* AsBaPt2 in I-42d, under uniaxial strain of -1% in the [110] direction: LDA strain energy E_s 0.331 meV atom⁻¹, uniaxial stress (tension positive) -0.394 GPa
* ordered BeTe0.75Se0.25 in Amm2: r²SCAN+D3(BJ) maximum phonon frequency at Γ (simulation cell) 531.2 cm-1, energy relative to the composition-weighted average of BeSe and BeTe in their P42/mnm forms 27.15 meV atom⁻¹
* CdSSeZn in P3m1: PET-MAD-S 1.6 (machine-learned potential) (remark: without LO-TO splitting) highest Γ-point phonon frequency 331 cm-1
* ordered Hf0.25Zr0.75B in Cm: r2SCAN length of lattice vector a 7.092 Å, b 6.491 Å, c lattice constant 4.983 Å, mass per unit volume 7.675 g/cm^3, average nearest-neighbour interatomic distance 2.219 Å, interaxial angle β in the conventional cell 110.8 degrees